Computed values

[r2SCAN+U] SrMo4O12 [Im-3m]: modulus of rigidity (G) = 128 GPa, E-modulus = 322 GPa
[r2SCAN] CoNi₂ [Immm, orthorhombic], nitrogen at an interstitial site (Nᵢ): binding energy of a single interstitial N atom = -0.97 eV, relaxation volume of one N interstitial = 7.2 Å3, change in total magnetization of the cell upon insertion of one N atom = -1.3 Bohr magnetons
[the study of doping limits (r2SCAN, against HSE06's band edges)] kesterite Cu₂Se₄SnZn [I4̄, tetragonal]: VBM-referenced Fermi energy at the hole-doping limit = 0.10 eV, depth of the n-type pinning level below the bottom of the conduction band = 0.172 eV
[r2SCAN+rVV10] Pt₃Te₈ [R3̄, rhombohedral], (022̄1) slab: work function φ = 4.79 eV
[r2SCAN] ordered Ta₀.₄Nb₀.₆ [I4/mmm, tetragonal], (107) slab: γ_surf = 2.43 J m-2
[r2SCAN] ordered CdTe₀.₇₅Se₀.₂₅ [Pmm2, orthorhombic]: E_b (hydrogenic donor) = 11.2 meV, orbit radius of a donor electron in the hydrogenic model = 59.9 Å, static permittivity ε_s in the screened Coulomb potential of a point charge = 10.7
[r2SCAN+rVV10] C₄S₆ [P2₁/c, monoclinic]: bulk elastic modulus = 14 GPa
[r2SCAN] SiV [Cmcm, orthorhombic]: density ρ = 5.04 g/cm³, decomposition energy (negative if stable) = 130 meV/atom, cohesive energy = 5.08 eV/atom, electronic density of states at the Fermi level N(E_F) = 0.74 per eV per atom
[r2SCAN+rVV10] N₈Ti₇W [Fm3̄m, cubic]: modulus of rigidity (G) = 196 GPa, E-modulus = 487 GPa
[r2SCAN+rVV10] UB12 [Fm-3m]: density ρ = 5.93 g/cm³, decomposition energy (negative if stable) = -67 meV/atom, cohesive energy = 6.56 eV/atom, electronic density of states at the Fermi level N(E_F) = 0.25 per eV per atom [experimental value: density 5.82 g/cm³ (face-centered cubic, X-ray density)]
[r2SCAN+rVV10] Al₁₆Nb₆Pd₇ [Fm3̄m, cubic], (100) slab: γ_surf = 1.81 J m-2
[r2SCAN] Ca₁₇O₂₇SnSr₉ [R3m, rhombohedral]: cell volume per atom = 15.0 Å3/atom
[r2SCANh] spinel In₂O₄Zn: magnetic moment = 0.00 Bohr magnetons per atom
[r2SCAN+U] BaCoO₂ [P3₁21, trigonal], neutral oxygen vacancy (V_O): change in total supercell magnetisation on introducing a vacancy = 0.00 Bohr magnetons
[r2SCAN] O₄Sb₂Zn [P4₂/mbc, tetragonal], (110) slab: ionization potential = 6.35 eV
[r2SCAN] Hf2Ga3C4 [P63/mmc]: modulus of rigidity (G) = 142 GPa, E-modulus = 341 GPa